Simulation summary

* ordered GeSe₀.₇₅S₀.₂₅ (P-1), selenium-on-germanium antisite defect (Se_Ge), Wyckoff site 2i, x = 0.24, y = 0.62, z = 0.62: HSE06 hybrid DFT (0/2-) charge transition level above the VBM 0.73 eV, (0/2-) charge transition level below the CBM 0.74 eV